First-principles data

Within DD-r2SCANH+SOC, RbHgAlF6 in P312 is found to have a calculated smallest direct gap of 8.826 eV.
Within vdW-DF2, BeCd2S2Se in Imm2 is found to have a volume of 24.3 Å³/atom.
Within DFT-PBEsol, CaSiF6 in Fm-3m (remark: doubtful) is found to have a hole mass (harmonic mean over directions) of 4.676 m_e.
Within r2SCAN+SOC, orthorhombic HfVPt2 in Imma is found to have a volume of 16.4 Å³/atom.
rhombohedral Sc2TeS in R3m (ε_biax = -2% in the (11-20) plane) was studied in DFT-HSE06, where its volume equals 20.3 Å³/atom.
orthorhombic GaAl3N3P in Amm2 was studied in vdW-DF3-opt2, where its shear modulus (Hill average) equals 83.51 GPa, its Young's modulus (Hill average) equals 210.1 GPa, its Poisson's ratio (Hill average) equals 0.258, its Vickers hardness (empirical estimate) equals 12.61 GPa, its longitudinal speed of sound in a polycrystal equals 8.452 km/s and its transverse speed of sound in a polycrystal equals 4.826 km/s.
Within DFT-PBEsol, tetragonal RuIrGa2 in P4/mmm is found to have a formation energy of -0.41 eV/atom.
orthorhombic Cs2HgCl in Cmcm was studied in PET-OMat-S (machine-learned potential), where its shear modulus (Hill average) equals 2.92 GPa, its Young's modulus (Hill average) equals 7.75 GPa, its Poisson's ratio (Hill average) equals 0.328, its longitudinal speed of sound in a polycrystal equals 1.649 km/s, its transverse speed of sound in a polycrystal equals 0.834 km/s and its elastic Debye temperature equals 75.72 K.